First-principles data

With PW6B95-D3(BJ)//ωB97X-D3(BJ), we obtain for the entrance-channel complex for gas-phase formation of Ta(SiCl2CH3)(CH3)2Cl2 from Ta(CH3)3Cl2 and SiCl2 by insertion (total electron spin 0) (remark: not checked against measurements) an enthalpy at 298 K with respect to the infinitely separated reactants of -20.5 kJ mol⁻¹.